First-principles data

Formula, Case, Theory, Remark, Result
"Ge3≡Ge• dangling bond near the GeO₂/Ge(001) interface, model 2", 0.0 Å from interface 2 on the Ge side, hybrid DFT (HSE06), one site in one model, "net magnetic moment (spin only) in charge state +1 0.00 μ_B; nearest-neighbor distance of the Ge atom, to Ge, charge state +1 2.44 Å; IAO atomic charge of Ge for the defect in charge state +1 0.16 e"
H interstitial at the interface of coherently strained Si₀.₅Ge₀.₅ on Si(001), "depth 4.1 Å in Si (interface 1), bonded to 2 Si in charge state +1 and to 1 Si in charge state -1", hybrid DFT (HSE06), one site in one model, "net magnetic moment (spin only) in charge state -1 0.00 μ_B; H–Si bond length, the shortest bond of the H atom, in charge state -1 1.707 Å; IAO atomic charge of H for the defect in charge state -1 -0.24 e"
an O vacancy near the interface of SiO2 on GaN(1-100), "4.3 Å into the amorphous SiO2 from interface 2, at a site bonded to 2 Si", hybrid DFT (HSE06), one site in one model, "net magnetic moment (spin only) in charge state +1 1 μ_B; smallest Si-Si interatomic distance across the vacant site (charge state +1) 4.22 Å; largest atomic Hirshfeld spin population, on Si, charge state +1 0.66 μ_B"
"oxygen vacancy (V_O) after addition of H and F, in the interfacial region of amorphous SiO₂ on amorphous InGaZnO₄ (model 2)", "in the amorphous InGaZnO₄, 6.6 Å away from interface 1", hybrid DFT (HSE06), one site in one model, net magnetic moment (spin only) in charge state 0 0.00 μ_B
interstitial H near the interface of HfO2/SiO2 on Si0.75Ge0.25(001) strained to Si, "0.4 Å into the Si0.75Ge0.25 from interface 4, the lower (001) face of Si0.75Ge0.25 against SiO2, bonded to 2 Si at charge +1, bonded to 1 Si at charge -1", hybrid DFT (HSE06), one site in one model, "net magnetic moment (spin only) in charge state +1 0.00 μ_B; H–Si bond length, the shortest bond of the H atom, in charge state +1 1.607 Å; IAO atomic charge of H for the defect in charge state +1 -0.15 e"
O-vacancy defect near the interface of an amorphous Al₂O₃ film on amorphous In₃GaZn₂O₈, "0.6 Å from interface 2 in a-In₃GaZn₂O₈, coordinated by 1 Al, 1 Ga and 1 In", hybrid DFT (HSE06), one site in one model, "net magnetic moment (spin only) in charge state +1 1 μ_B; shortest Al-In distance across the vacancy in charge state +1 3.46 Å; largest atomic Hirshfeld spin population, on In, charge state +1 0.32 μ_B"
La_W in free-standing monolayer 2H-WSe₂, -, hybrid DFT (HSE06), "such sites, shapes and spins missed their lab check", "spin magnetic moment per supercell, charge state -2 1 μ_B; nearest-neighbor La–Se distance in charge state -2 2.80 Å; QB(La) at q = -2 1.53 e"
OH at an tellurium site in freestanding monolayer 2H-MoTe₂, -, hybrid DFT (HSE06), "the same atoms are lower as another defect; may be a broken-symmetry spin state; such sites, shapes and spins missed their lab check", "spin magnetic moment per supercell, charge state 0 1 μ_B; spin magnetic moment per supercell, charge state -2 1 μ_B"